At the optB88-vdW//rev-vdW-DF2 level, the splitting of surface-bound CH3NCH into surface-bound CH3N and CH on the Si-terminated (210) face of TiSi (b shortest, a longest) (remark: the same calculation in rev-vdW-DF2 missed its lab check) shows an ETS − EIS, with the adsorbed reactant as initial state of 0.86 eV.